Calculated properties

Formula & Symmetry & Case & Theory & Lowest phonon frequency at 10% tensile strain (small-supercell wavevectors, translational modes excluded, negative if imaginary) [THz] \\
\hline
Al$_{2}$Pt & Fm$\bar{3}$m & fluorite structure, uniaxial tension along [221], all other stress components relaxed & DFT (r2SCAN) & 0.92 \\